Computed values

[r²SCAN] TlYMo2O8 (space group P-3m1): effective mass of conduction electrons within the a–b plane = 1.2 m_e, effective electron mass in the c direction = 40 m_e
[r²SCAN] CoP2 (space group P21/c): C46 = -35.1 GPa
[r²SCAN+U] Na3FeO3 (space group P21/c): C11 = 119 GPa, C12 = 38.3 GPa, C13 = 40.5 GPa, C22 = 101 GPa, C23 = 55.0 GPa, C33 = 118 GPa
[r²SCAN] Na2Bi(AsO4)(CO3) (space group P21/m): electronic band gap at the r2SCAN level without SOC = 4.10 eV
[r²SCAN] CaPtGe2 (space group Cmcm): shear modulus = 39.3 GPa, elastic modulus = 104 GPa, Poisson's ratio (μ) = 0.32, ρ = 8.02 g cm⁻³, inverse volume compressibility = 97.6 GPa, universal anisotropy factor AU = 1.9
[r²SCAN] Zr5Ga2Sb (space group I4/mcm): ρλ product along the least favorable axis = 24.2 ×10⁻¹⁶ Ω m²
[r²SCAN] W6MoCr (space group P4/mmm): imaginary part of the interband dielectric function at 0.5 eV = 101, imaginary part of the interband dielectric function at 0.75 eV = 56, imaginary part of the interband dielectric function at 1 eV = 34, imaginary part of the interband dielectric function at 1.25 eV = 29, imaginary part of the interband dielectric function at 1.5 eV = 29, imaginary part of the interband dielectric function at 2 eV = 23
[r²SCAN+U] Ta2VO6 (space group P-31m): electron effective mass = 4.00 m_e
[r²SCAN] MgPd2In2 (space group P-3m1): ρλ product along the least favorable axis = 11.8 ×10⁻¹⁶ Ω m²
[r²SCAN] Ag3BiF6 (space group P21/c): E_form = -1.69 eV per atom
[r²SCAN] YTa2B6 (space group P6/mmm): B–B nearest-neighbor distance = 1.75 Å, shortest Ta–B distance = 2.50 Å, shortest Y–B distance = 2.53 Å
[r²SCAN+rVV10] NaCu3TiTe4 (space group P-43m): average Bader charge of Na = 0.82 e, average Bader charge of Cu = 0.21 e, average Bader charge of Ti = 1.46 e, average Bader charge of Te = -0.72 e